- [Sc(C2HO4)(H2O)5]²⁺(aq) ⇌ [Sc(C2O4)(H2O)5]⁺(aq) + H⁺(aq), ligand, in any protonation state: oxalate: PBE0-D3(BJ)/SMD//B3LYP-D4 with no outer waters and a literature proton hydration energy (remark: the same calculation in ωB97M-V/SMD missed its lab check; the method's mean absolute error on like measurements is 4.1 log units) pKa at 25 °C -3.8
- [Ni(C2H3N3)2(H2O)4]²⁺(aq) ⇌ [Ni(C2H2N3)(C2H3N3)(H2O)4]⁺(aq) + H⁺(aq), ligand, in any protonation state: 1,2,4-triazole: ωB97M-V/SMD//B3LYP-D4 with no outer waters and a literature proton hydration energy (remark: this method missed its lab check; the method's mean absolute error on like measurements is 4.1 log units) pKa at 25 °C 5.1, standard Gibbs energy of reaction at 25 °C 28.9 kJ/mol
- the aqueous equilibrium [Sc(C4H4O6)(H2O)4]⁺ ⇌ [Sc(C4H3O6)(H2O)4] + H⁺, ligand, in any protonation state: L-tartrate: r²SCAN-D4/SMD//B3LYP-D4 with no outer waters and a literature proton hydration energy (remark: the same calculation in ωB97M-V/SMD missed its lab check; the method's mean absolute error on like measurements is 4.0 log units) pKa at 25 °C 2.6
- acid–base equilibrium [Ru(C3H4N2)2(H2O)4]³⁺ ⇌ H⁺ + [Ru(C3H4N2)2(OH)(H2O)3]²⁺ in aqueous medium, ligand, in any protonation state: imidazole: ωB97M-V/SMD//B3LYP-D4 with no outer waters and a literature proton hydration energy (remark: this method missed its lab check; the method's mean absolute error on like measurements is 4.1 log units) pKa at 25 °C -5.8, standard Gibbs energy of reaction at 25 °C -33.2 kJ/mol